clean Ge(001)-2×1 whose outermost atomic layer is Si, reaction SiH2Cl2(g) → SiH2Cl* + Cl* (dissociative adsorption; the two halves go to the two atoms of one dimer) at whichever two nearby dimer atoms give the lowest path (bare Si and bare Si), surface cell area 2.56 nm² / HSE06-D3(BJ)//r2SCAN+rVV10 (remark: r2SCAN+rVV10 missed its lab check on barriers) / activation energy from the adsorbed state: 0.03 eV / ΔE_TS with reactants at infinite separation as reference: -0.52 eV / reverse barrier: 1.94 eV / overall barrier height, largest energy difference between any state and a later, higher one: 0.03 eV